Computed values

compound	space group	system	functional	remark	maximum zone-center phonon frequency (no LO-TO splitting) [cm⁻¹]
Ca2SnO4	Pbam	-1.5% uniaxial strain along [001], other dimensions held	DFT-PBE	without LO-TO splitting	588
InAsO4	Cmmm	-	MACE-MPA-0 (machine-learned potential)	without LO-TO splitting	731
CrB-type HfPt	-	-	PET-OMAD-S (machine-learned potential)	without LO-TO splitting	155
LiBaBiTeO6	F-43m	-	SevenNet-l3i5 (machine-learned potential)	without LO-TO splitting	693
Li2TaVSe6	R3	-	PET-OMAD-S (machine-learned potential)	without LO-TO splitting	334
Ge5Si7	P3m1	-	MACE-MPA-0 (machine-learned potential)	without LO-TO splitting	391
CoV2	Fm-3m	-	DFT-PBE	without LO-TO splitting	243
Sr2N (distrontium nitride)	R-3m	uniaxially strained by +1.6% along [0001]	WC	without LO-TO splitting	372